{"compound": "m-hafnium oxide", "system": "Fe_i, charge +2, spin 2, about Ci symmetry, nucleus: O with 1 Fe at 1.94 Å and 3 Hf at 2.16 to 2.21 Å, 1.94 Å from the atom with the most spin, mean of 2 alike", "method": "DD-PBE0 on HSE06 geometries", "isotropic ¹⁷O hyperfine constant A_iso [MHz]": -11.0, "¹⁷O dipolar hyperfine coupling T (A∥ = a_iso + 2T) [MHz]": -1.60, "nuclear quadrupole coupling constant of ¹⁷O [MHz]": 1.97, "N↑ − N↓ in the atom's Voronoi cell [electrons]": 0.099}
{"compound": "alpha-quartz silica", "system": "(Cu_i + C_O) complex, charge +1, spin 1, about C1 symmetry, nucleus: O with 2 Si at 1.65 to 1.66 Å and 1 Cu at 2.11 Å, 3.56 Å from the atom with the most spin", "method": "DD-PBE0 on HSE06 geometries", "remark": "the ground state is unsure", "isotropic ¹⁷O hyperfine constant A_iso [MHz]": -3.54, "¹⁷O dipolar hyperfine coupling T (A∥ = a_iso + 2T) [MHz]": -1.26, "N↑ − N↓ in the atom's Voronoi cell [electrons]": 0.013}